bare TiN (100) substrate, surface Ti atom (bonded to 5 N, and to Cl of the adsorbate; level with the adsorbate-free surface's top heavy atom; one of 2 alike) beside the adsorbed product of the step MoO2Cl2 → MoO2Cl* + Cl*, adsorbate coverage of 0.86 per nm² by RPBE ΔSCF on r2SCAN+rVV10 geometries (remark: its lab check passed, but had no case like this; its calibration, in a metal, may not carry over; the product may have lower forms) → Ti 2p3/2 core-electron binding energy (CEBE) from E_F on a scale anchored to one measured line 455.00 eV
clean C54-TiSi2(001), surface Ti atom (bonded to 7 Si, and to Cl of the adsorbate; 0.1 Å above the adsorbate-free surface's top heavy atom) beside reacted AlMe2Cl (inserted into a surface bond), adsorbate coverage of 0.64 per nm² by r2SCAN ΔSCF on r2SCAN+rVV10 geometries (remark: its lab check passed, but had no case like this; the thin slab distorts; the surface is metastable, as it has a lower form; its calibration, in a metal, may not carry over; other products may be lower) → Ti 2p3/2 core-electron binding energy (CEBE) from E_F on a scale anchored to one measured line 454.04 eV
pristine (101) facet of anatase TiO2, surface Ti atom (bonded to 5 O, and to Cl of the adsorbate; 0.7 Å below the adsorbate-free surface's top heavy atom) beside intact adsorbed MoO2Cl2, adsorbate coverage of 0.86 per nm² by PBEsol ΔSCF on r2SCAN+rVV10 geometries (remark: its lab check passed, but had no case like this; partly dissociated, with a bond stretched by over 18%; its calibration, in a metal, may not carry over; less sure for a transition metal in a compound) → Ti 2p3/2 core ionization energy (relative to the vacuum level of the surface with no adsorbate, calibrated using one experimental peak) 463.10 eV
monoclinic ZrO2(010) slab contacted on both sides by TiN(001), with a surplus of 5.5 O atoms nm⁻², Ti atom (bonded to 3 O at 1.88 to 2.54 Å and 4 N at 1.97 to 2.38 Å; 2.4 Å from the defect's centre; in the electrode's outer plane) at an N vacancy (in the electrode's outer plane) in a stack by PBEsol ΔSCF on r2SCAN geometries (remark: atoms' shifts narrowly missed their lab check; one small model of the interface; includes a wider rearrangement of the stack; atoms move off their sites) → BE(Ti 2p3/2) from the Fermi level after calibration against a single measured line 456.45 eV, ΔE_B(Ti 2p) relative to the electrode-interior average without the defect 0.96 eV, initial-state Ti 2p CLS vs. the mean electrode-interior line without the defect 1.02 eV, final-state shift ΔE_final(Ti 2p) from the defect-free electrode-interior average -0.06 eV
TiN(111)/o-Hf0.5Zr0.5O2/TiN(111) capacitor, Ti atom (bonded to 3 N at 2.05 to 2.08 Å and 1 O at 2.24 Å; in the electrode's outer plane that the polarization points away from) in a stack by r2SCAN ΔSCF (remark: atoms' shifts narrowly missed their lab check; one small model of the interface; the stack's own moments are left out) → BE(Ti 2p3/2) from the Fermi level after calibration against a single measured line 454.54 eV, Ti 2p BE shift vs. the electrode-interior average -0.58 eV
monoclinic HfO2(001) between TiN(111) electrodes, Ti atom (bonded to 6 N at 2.09 to 2.19 Å; 2.3 Å into the electrode from the electrode's outer plane) in a stack by PBEsol ΔSCF on r2SCAN geometries (remark: atoms' shifts narrowly missed their lab check; one small model of the interface) → BE(Ti 2p3/2) from the Fermi level after calibration against a single measured line 455.62 eV, Ti 2p BE shift vs. the electrode-interior average -0.02 eV, Ti 2p core-level shift in the initial-state approximation, referenced to the mean line inside the electrode -0.02 eV, core-hole screening contribution to the Ti 2p binding energy shift from the average line position inside the electrode 0.00 eV
hydroxylated tetragonal SrTiO3(001), SrO-ended, with 3.3 OH that bridge two Sr and 3.3 lattice OH per nm², surface Ti atom (bonded to 6 O; 3.6 Å below the surface's top heavy atom; one of 4 alike) by r2SCAN ΔSCF on r2SCAN+rVV10 geometries (remark: its lab check passed, but had no case like this; the real surface's full reconstruction is left out; the surface is metastable, as it has a lower form; its calibration, in a metal, may not carry over; less sure for a transition metal in a compound) → vacuum-referenced Ti 2p3/2 core-level binding energy calibrated against one experimental peak 460.59 eV
TiN(001)/a-Al2O3/TiN(001) (+5.2 O/nm²), Ti atom (bonded to 1 O at 1.80 Å and 5 N at 2.08 to 2.27 Å; in the electrode's outer plane) in a stack by LAK ΔSCF on r2SCAN geometries (remark: atoms' shifts narrowly missed their lab check; one small model of the interface; the stack has a lower, rebuilt form) → BE(Ti 2p3/2) from the Fermi level after calibration against a single measured line 455.90 eV, Ti 2p BE shift vs. the electrode-interior average 0.99 eV